DFT results

Calculations on Mg<sub>2</sub>LaHgP<sub>3</sub> [P6<sub>3</sub>/mmc] with HSE06 yield an elastic Debye temperature of 312.7 K.
Calculations on ordered Sc<sub>0.5</sub>Ga<sub>0.5</sub>N [P3m1] (-4.5% uniaxial strain along [1-100]) with PBEsol yield a lowest optical phonon at the zone centre (negative if imaginary) of 133.5 cm⁻¹.
Calculations on NiCuBi<sub>2</sub> [P-3m1] with HSE06 yield a calculated band gap of 0.0 eV.
With PBEsol+SOC, we obtain for Ti<sub>3</sub>Al<sub>2</sub> [R-3m] a magnetic moment of 0.2 μB/atom.
Calculations on MgAu<sub>2</sub>SiSe<sub>4</sub> [Pmn2<sub>1</sub>] with r2SCAN (remark: doubtful) yield an electron effective mass of 0.42 m_e.
Calculations on ordered Ag<sub>2</sub>Te<sub>0.5</sub>Se<sub>0.5</sub> [P4mm] with r2SCAN yield a hole mass (harmonic mean over directions) of 0.382 m_e.
With LDA, we obtain for KBrF6 [R-3] (remark: doubtful: it includes the strain energy of another functional's geometry) a formation energy of -1.8 eV/atom.
Calculations on Cs<sub>2</sub>Rb<sub>2</sub>AuI<sub>2</sub>Cl [P2/m] with r2SCAN+D4 (remark: doubtful) yield an electron effective mass of 0.69 m_e.